DFT results

With BEEF-vdW, we obtain for the (110) surface of CdZnO2 (space group Cmc21) (9.1 Å film) (remark: doubtful: it includes the strain energy of another functional's geometry) a surface energy γ of 0.77 J/m^2.

With DFT (PBEsol), we obtain for O substituting for S (site 3 of 3) in Cu2SiS3 (space group Fdd2) (1 in 12) a substitutional energy of -1.99 eV.